According to HSE06, v_Ga-mediated Hf_Ga diffusion in GaN (path: the lowest for long-range travel within one plane, charge -2) (remark: a rival form or path lies close; not checked against measurements) has a lowest principal value of the saddle's elastic dipole less the ground state's orientation average (positive if it expands the crystal) of -11.9 eV, a middle principal value of the saddle's elastic dipole less the ground state's orientation average (positive if it expands the crystal) of 3.6 eV and a highest principal value of the saddle's elastic dipole less the ground state's orientation average (positive if it expands the crystal) of 11.4 eV.
According to r²SCAN, Si migration by the vacancy mechanism in α-Ti (space group P63/mmc) (path: the lowest for long-range travel within one plane, on Ti's site, paired with a vacancy of Ti) (remark: a rival form or path lies close; the same calculation in PBEsol missed its lab check) has a lowest principal value of the saddle's elastic dipole less the ground state's orientation average (positive if it expands the crystal) of -2.1 eV, a middle principal value of the saddle's elastic dipole less the ground state's orientation average (positive if it expands the crystal) of -1.0 eV and a highest principal value of the saddle's elastic dipole less the ground state's orientation average (positive if it expands the crystal) of 8.9 eV.
According to RPBE, v_Ta-mediated Mg_Ta diffusion in WC-type TaN (path: the lowest for long-range travel within one plane) (remark: not checked against measurements) has a lowest principal value of the saddle's elastic dipole less the ground state's orientation average (positive if it expands the crystal) of -3.1 eV, a middle principal value of the saddle's elastic dipole less the ground state's orientation average (positive if it expands the crystal) of -2.5 eV and a highest principal value of the saddle's elastic dipole less the ground state's orientation average (positive if it expands the crystal) of 5.8 eV.
At the HSE06 level, migration of the F interstitial in C (space group Fd-3m, no. 227) (path: the lowest for long-range travel, charge +1) (remark: a change of spin could lower the barrier; the same calculation in r2SCAN missed its lab check) shows a lowest principal value of the saddle's elastic dipole less the ground state's orientation average (positive if it expands the crystal) of -16.5 eV, a middle principal value of the saddle's elastic dipole less the ground state's orientation average (positive if it expands the crystal) of 11.7 eV and a highest principal value of the saddle's elastic dipole less the ground state's orientation average (positive if it expands the crystal) of 18.6 eV.
At the PBEsol level, v_Ni-mediated Ru_Ni diffusion in MnP-type NiSi (space group Pnma, no. 62) (path: the lowest for long-range travel along one line) (remark: a rival form or path lies close; not checked against measurements) shows a lowest principal value of the saddle's elastic dipole less the ground state's orientation average (positive if it expands the crystal) of 0.1 eV, a middle principal value of the saddle's elastic dipole less the ground state's orientation average (positive if it expands the crystal) of 2.8 eV and a highest principal value of the saddle's elastic dipole less the ground state's orientation average (positive if it expands the crystal) of 6.0 eV.
At the PBEsol level, v_N-mediated As_N diffusion in TiN (path: the lowest for long-range travel) (remark: a rival form or path lies close; not checked against measurements) shows a lowest principal value of the saddle's elastic dipole less the ground state's orientation average (positive if it expands the crystal) of 4.3 eV, a middle principal value of the saddle's elastic dipole less the ground state's orientation average (positive if it expands the crystal) of 8.7 eV and a highest principal value of the saddle's elastic dipole less the ground state's orientation average (positive if it expands the crystal) of 23.4 eV.
According to HSE06, Na migration by the interstitial mechanism in monoclinic ZrO2 (space group P21/c) (path: the lowest for long-range travel within one plane, charge +1) (remark: a rival form or path lies close; not checked against measurements) has a lowest principal value of the saddle's elastic dipole less the ground state's orientation average (positive if it expands the crystal) of -1.6 eV, a middle principal value of the saddle's elastic dipole less the ground state's orientation average (positive if it expands the crystal) of 12.7 eV and a highest principal value of the saddle's elastic dipole less the ground state's orientation average (positive if it expands the crystal) of 18.2 eV.
According to PBEsol, migration of the Zr interstitial in α-Al₂O₃ (path: the lowest for long-range travel along one line, charge +2) (remark: a rival form or path lies close; not checked against measurements) has a lowest principal value of the saddle's elastic dipole less the ground state's orientation average (positive if it expands the crystal) of -2.4 eV, a middle principal value of the saddle's elastic dipole less the ground state's orientation average (positive if it expands the crystal) of 1.2 eV and a highest principal value of the saddle's elastic dipole less the ground state's orientation average (positive if it expands the crystal) of 8.9 eV.